We ran r2SCAN on Zn diffusion along the (20-21)[1-210] symmetric tilt grain boundary in hcp Ru (remark: this method missed its lab check) and found that its substitutional zinc energy relative to the most stable zinc state there is 0.00 eV and its excess energy of the Zn_Ru–V_Ru defect complex over the most favorable Zn state there is 1.81 eV.